Task: estimate the HSE06 hybrid DFT result for MnCo4In3 (R-3m) (+1.5% (0001) biaxial strain, out-of-plane dimension fixed).
Answer: computed band gap Eg 0.0 eV

Q: What does MACE-MPA-0 (machine-learned potential) give for AgPtAu6 (I4/mmm)?
A: The Voigt–Reuss–Hill shear modulus is 26.54 GPa, the Hill-averaged Young's modulus is 74.83 GPa, the C11 is 161.9 GPa, the C12 is 121.3 GPa, the C13 is 130.3 GPa and the C33 is 159.8 GPa.

Task: estimate the r2SCAN meta-GGA result for Li3RhH6 (C2/m).
Answer: mean atomic volume 8 Å³/atom

Task: estimate the DFT-LDA result for VSb3Te8 (R-3m) (remark: doubtful: it includes the strain energy of another functional's geometry).
Answer: heat of formation -0.1 eV atom⁻¹